First-principles data

When a calcium substitutional on niobium (6-fold site) in tetragonal Nb3Si2 [P4/mbm, tetragonal] (1/18 substitution) is calculated with PBEsol, the electronic density of states near the Fermi level (within about 0.4 eV) is 0.524 states/eV per atom. We ran HSE12s on the (11-20) surface of MgIn2As2 [P63/mmc] (8.1 Å film) (remark: doubtful: it includes the strain energy of another functional's geometry) and found that its surface energy is 0.58 J m-2. We ran r2SCAN on tetragonal Sc4NiCu3 [P4/mmm, tetragonal] and found that its electronic density of states near the Fermi level (within about 0.4 eV) is 0.704 states/eV per atom. We ran HSE06 on a (10-10)-oriented V2GaC MAX phase surface (7.5 Å thin film) and found that its theoretical bandgap energy is 0.00 eV.